With GGA-PBEsol, we obtain for Ru₂Sn₃Pb (space group Fmm2) (remark: without LO-TO splitting) a top optical phonon of 221 cm⁻¹.

Calculations on Rb2VBr5 (space group I4mm) with mBEEF yield a calculated band gap of 0.00 eV.

Calculations on Cs2TaBr6 (space group P-3m1) with rSCAN yield a density of states within about 0.2 eV of the Fermi level of 1.129 states/eV per atom.

Calculations on Pd₂AuCuSn₄ (space group P3̄m1) with AM05 yield a volume of 19.8 Å³ per atom.

Calculations on Pd₂Sb (space group Cmc2₁) with GGA-PBEsol yield an elastic Debye temperature of 266.2 K.

With PBEsol+U, we obtain for SrNi₃O₄ (space group Cmmm) a density of states within about 0.2 eV of the Fermi level of 0.433 states/eV per atom, a spin polarisation near the Fermi level of -99.99 % and a largest spin moment on one atom of 1.324 μB.

With PET-MAD-S 1.6 (machine-learned potential), we obtain for V₂PdCuS₄ (space group P312) a lowest optical phonon at the zone centre (negative if imaginary) of -47.20 cm⁻¹.

Calculations on La₃YLu₂O₉ (space group P3m1) with HSE (remark: doubtful) yield a hole mass (harmonic mean over directions) of 1.791 m_e.

Calculations on Eu₂Au₄AgSn₃ (space group P4̄m2) with GGA-PBEsol yield a spin polarisation near the Fermi level of 67.72 % and a largest spin moment on one atom of 6.849 μB.

With HSE, we obtain for NiAs-type BeSe a calculated smallest direct gap of 3.349 eV. Measurements on BeSe (zincblende, F-43m) find a smallest direct gap of 5.5 eV (direct gap at zone centre).

With GGA-PBEsol, we obtain for CsPO₂ (space group P3₁21) (remark: without LO-TO splitting) a top optical phonon of 1093 cm⁻¹.

Calculations on Al₅NAs₃Sb (space group Cm) with PET-OMat-S (machine-learned potential) yield a shear modulus (Hill average) of 31.12 GPa, a Young's modulus (Hill average) of 80.59 GPa, a Poisson's ratio (Hill average) of 0.295, a longitudinal speed of sound in a polycrystal of 5.400 km/s, a transverse speed of sound in a polycrystal of 2.912 km/s and an elastic Debye temperature of 343.2 K.